First-principles data

r²SCAN+rVV10 run on silanol-terminated SiO2(101) in the α-cristobalite structure, α_OH = 4.9 OH/nm² (single silanols only), reaction O-Zr(C5H5)(NMe2)2* + O3 → O-Zr(C5H5)(NMe2)(NMeCH2-OOOH)* (oxidant's insertion; following O-H* + ZrCp(NMe2)3 → O-Zr(C5H5)(NMe2)2* + HNMe2; the grafted Zr is bonded to one O of the surface), periodic surface cell, 1.63 nm² (remark: an electron probably moves on adsorption; the surface has already gained unpaired spins) finished: ZPE contribution to the surface reaction barrier E_a, referenced to the adsorbed reactant = -0.12 eV, ZPE correction to the adsorption energy of the unreacted adsorbed state = 0.04 eV
r²SCAN+rVV10 run on otherwise H-covered Si(001)-2×1 with unrebonded SB steps, reaction H2O(g) → OH* + H* (dissociative adsorption) at two neighbouring atoms of a step's edge (bare Si and bare Si), 4.73 nm² cell finished: ZPE contribution to the surface reaction barrier E_a, referenced to the adsorbed reactant = -0.13 eV, ZPE contribution to the saddle-point energy relative to the separated reactants = -0.05 eV, ZPE correction to the adsorption energy of the unreacted adsorbed state = 0.08 eV, change in the product's energy relative to the separated reactants on including ZPE = 0.01 eV